Simulation summary

The (110) face of Tl2ReCl2Br4 in C2/m (17.2 Å slab) was studied in PET-OMat-S (machine-learned potential) (remark: not the ground state), where its γ_surf equals 0.02 J/m². Ta substituting for Ag in φ-AgIn2 in I4/mcm (1 in 8) was studied in r2SCAN+D3(BJ)+SOC, where its substitution energy equals 1.45 eV. A neutral Mg vacancy in Mg2HfO4 in Fd-3m (28-atom cell) was studied in r2SCAN, where its total spin moment per cell equals 2 μB and its maximum site-projected spin moment equals 0.363 μB. Within PBEsol, the neutral Li vacancy in Li6PO5Cl in F-43m (52-atom supercell) is found to have a total spin moment per cell of 1 μB and a maximum site-projected spin moment of 0.462 μB. Sr2SO5 in C2 was studied in PBEsol, where its hole effective mass m_h* harmonically averaged over directions equals 1.565 m_0, its Voigt–Reuss–Hill shear modulus equals 12.28 GPa, its VRH Young's modulus equals 34.49 GPa, its maximum zone-centre vibrational frequency of the computational cell equals 887.1 cm⁻¹, its Poisson's ratio (Hill) equals 0.404 and its speed of sound (longitudinal, polycrystalline) equals 4.408 km/s. The neutral Hg vacancy (site 1 of 2) in HgZn2Te3 in Cm (36-atom supercell) was studied in r2SCAN, where its calculated widest DOS gap near the Fermi level E_F equals 0.993 eV and its calculated gap between the highest occupied and lowest unoccupied levels equals 0.000 eV. Within r2SCAN, a substitutional Rb impurity at the Ba site in BaIn4Ga3 in P4/mmm (site fraction 1/4) is found to have a substitution energy of 1.32 eV. Within vdW-DF3-opt2, the (100) face of GaAl4As5 in I-4m2 (4.0 Å slab) is found to have a conduction band minimum below the vacuum level of 3.86 eV. A neutral Ag vacancy in Mg4PdAg2Sn in R-3m (32-atom cell) was studied in PBEsol, where its density of electronic states g(E) within roughly 0.4 eV on either side of the Fermi level equals 0.297 states/eV per atom. A neutral Ag-on-Mg antisite defect in Mg3Y3IrAgCu in P3 (27-atom supercell) was studied in PBEsol, where its density of electronic states g(E) within roughly 0.4 eV on either side of the Fermi level equals 0.739 states/eV per atom. The (010) face of RbCaBrI2 in P21/m (4.6 Å slab) was studied in HSE06, where its calculated band gap equals 5.06 eV. Within BEEF-vdW, Ca2Ru4B2SnSi3 in I4mm is found to have a density of electronic states g(E) within roughly 0.4 eV on either side of the Fermi level of 0.348 states/eV per atom. MgCd2Zn2S5 in Cm was studied in r2SCAN+D4, where its hole effective mass m_h* harmonically averaged over directions equals 0.501 m_0. V2AlFe5 in C222 was studied in PBEsol+DMFT, where its maximum dynamically screened moment of a d shell in the paramagnetic state equals 1.584 μB and its largest instantaneous d-shell moment m_inst equals 2.267 μB. Within mTASK, the (11-20) face of Hf2CN4 in P-3m1 (8.8 Å slab) is found to have an IP of 4.73 eV. Within PBEsol, a substitutional B impurity at the C site in Si4CGe3 in I-42m (site fraction 1/8) (remark: doubtful) is found to have a substitution energy of -0.08 eV.